First-principles data

Calculations on VAuGa in P-62m, No. 189 (on the lattice of VIrGa) with BEEF-vdW yield a net magnetization of 0.47 μ_B/atom. With SevenNet-l3i5 (machine-learned potential), we obtain for Ba₂Sn₃O₈ in C2/m, No. 12 (+1.5% biaxial strain in the (001) plane, other dimensions held) a lowest zone-center optical phonon frequency (negative if imaginary) of 89.52 cm-1. With PET-OMat-S (machine-learned potential), we obtain for Y₂Ga₂AlN₅ in R3m, No. 160 (remark: without LO-TO splitting) a top zone-centre optical mode of 714 cm-1. With r2SCAN+D3(BJ), we obtain for HfS3 in P21/m a volume per atom of 20.4 Å³ per atom. Calculations on Zr₂WRh in P4/mmm, No. 123 with DFT-r2SCAN yield an e-ph resistivity at room temperature (I ∥ ab) of 18.66 μΩ·cm, a phonon-limited resistivity along the c axis at room temperature of 24.07 μΩ·cm, a total EPC strength λ of 0.405 and a mean free path of electrons at room temperature of 7.586 nm. Calculations on Sc3Pd2Mg in P4/mmm with DFT-HSE06 (remark: doubtful: it includes the strain energy of another functional's geometry) yield a ΔHf of -0.71 eV/atom. Calculations on ZrGeC2 in P3m1 with SCAN+rVV10 yield a volume per atom of 14.3 Å³ per atom. Calculations on LiHSe in Cc, No. 9 (+0.8% uniaxial strain along [001]) with DFT-r2SCAN (remark: without LO-TO splitting) yield a top zone-centre optical mode of 2362 cm-1. Calculations on TiMo₂GaC₂ in P6₃/mmc, No. 194 with DFT-PBEsol yield a C33 of 394.2 GPa, a C44 of 164.7 GPa, a νH of 0.255, an aggregate compressional wave velocity VP of 7.419 km s⁻¹, a vt (polycrystal) of 4.257 km s⁻¹ and a Debye temperature (elastic) of 618.2 K. Calculations on La₆P₄TeSe in C2/m, No. 12 with DFT (LDA) yield a ΔHf of -1.71 eV/atom. With SCAN+rVV10, we obtain for Sr₂Nb₂O₇ in C2/m, No. 12 (remark: doubtful: it includes the strain energy of another functional's geometry) a ΔHf of -3.21 eV/atom. Calculations on InGaAl₂Sb₄ in P-4m2, No. 115 with r2SCANh yield a calculated E_gap of 1.26 eV.